Simulation summary

Ag2NiO2Se2Sr2 (I4/mmm), (100) surface, 5.9 Å thick film
functional: HSE06
remark: doubtful
electron affinity: 3.44 eV

Fe2MnNi2Pd (P4/mmm), (110) surface, 3.7 Å thick film
functional: r2SCAN
mean distance to the nearest neighbour: 2.420 Å
distance between the film's outermost nuclei: 2.124 Å
shortest distance between two atoms: 2.328 Å

AlFeGa (I4mm), Fe(Ga)^{×} center, calculated in a cell of 27 atoms
functional: PBEsol
remark: doubtful: the moment doesn't fit the electron count, so bands are partly filled on this k-mesh
net spin moment of the cell: 5.296 μB
largest spin moment on one atom: 2.747 μB

Mg2LaAs2 (P-3m1), K substituting for La, 1 in 9
functional: LDA
density of states within about 0.4 eV of the Fermi level: 0.335 states/eV per atom